Simulation summary

## Ir(111)-(2×2)-O (θ = 1/4, fcc sites), F atom (bonded to Ir of the surface; one of 3 alike) of reacted ClF3 (split into Cl (on Ir) and 3 × F (on Ir)), adsorbed at an areal density of 0.98/nm²
PBEsol ΔSCF on r²SCAN+rVV10 geometries results
remark: its lab check passed, but had no case like this; other products may be lower
F 1s core-level binding energy (CLBE, Fermi-level reference, aligned to one measured peak): 682.07 eV

## gas-phase dissociative electron attachment e⁻ + SbH2(OiPr) → SbH2 + OiPr⁻
r²SCAN-D4//ωB97X-D3(BJ) results
remark: not checked against measurements
0 K thermochemical threshold energy: 0.89 eV

## gas-phase dissociation Rh(thd)(CO) → Rh(CO) + thd, thd: 2,2,6,6-tetramethyl-3,5-heptanedionato
PBE0-D3(BJ)//ωB97X-D3(BJ) results
remark: not checked against measurements
D_0: 3.51 eV

## the gas-phase dissociative electron attachment e⁻ + InMe(hfac) → In(hfac) + CH3⁻, hfac: hexafluoroacetylacetonato
ωB97M-V//ωB97X-D3(BJ) results
remark: not checked against measurements
0 K thermochemical threshold energy: 0.63 eV

## ScNi (No. 221), geometry optimized at the r²SCAN level
HSE06 + Boltzmann transport with a constant mean free path results
remark: the same calculation in r2SCAN missed its lab check
ordinary Hall effect (OHE) coefficient at 295 K (weak field, negative for electrons): -0.401 ×10⁻¹⁰ m³/C

## amorphous In-Ga oxide (In:Ga = 1:5), Ga atom (neighbours O at 1.81, 1.82 and 1.84 Å; nearest metal Ga at 2.74 Å; 2.36 Å from the defect) with the most spin in its sphere at an O vacancy (charge +1; the missing O was bonded to 3 Ga; nearest metals Ga at 1.8 Å, Ga at 2.2 Å, Ga at 2.4 Å, Ga at 3.4 Å and Ga at 3.5 Å)
r2SCAN results
remark: not checked against measurements; a learned potential made the glass; this method's Ga and In couplings were 30 to 70% too small in two measured radicals; the isotropic part lacks core polarization; this form is never the stable one in HSE06
A_iso(⁶⁹Ga): 1089 MHz
smallest-magnitude principal value of the ⁶⁹Ga hyperfine tensor: 1019 MHz
intermediate-magnitude principal component of the gallium-69 hyperfine interaction: 1023 MHz
principal value of A(⁶⁹Ga) with the largest magnitude: 1225 MHz

## an adlayer of NO on Ni/Si-terminated NiSi(010) (axes b < a < c), 1.16 nm² cell
RPBE//rev-vdW-DF2 results
remark: not checked against measurements; at best metastable in rev-vdW-DF2
average binding energy per adsorbate at 13.9 per nm², with negative meaning bound: -0.74 eV

## theta-CuAl2 (I4/mcm), Cd on Al's site
PBEsol results
remark: not checked against measurements
algebraically smallest eigenvalue of Pij, the elastic dipole tensor (positive if the crystal expands): 2.3 eV
median of the three elastic dipole tensor eigenvalues (positive when the crystal tends to expand): 3.3 eV
maximum eigenvalue of the elastic dipole tensor Pij (positive = expansive): 4.9 eV